At the hybrid DFT (HSE06) level, NbV<sub>3</sub>O<sub>8</sub> (Cm) shows a calculated VBM–CBM gap of 2.4 eV.

At the hybrid DFT (HSE06) level, Ta<sub>2</sub>W<sub>3</sub>N<sub>6</sub> (P6<sub>3</sub>/mcm) shows a calculated VBM–CBM gap of 0.0 eV.

According to hybrid DFT (HSE06), ZrSn<sub>2</sub>O<sub>6</sub> (P-31m) has a calculated VBM–CBM gap of 5.0 eV.

According to hybrid DFT (HSE06), Ga<sub>4</sub>SnSb<sub>2</sub>Se (I-4) has a calculated VBM–CBM gap of 0.5 eV.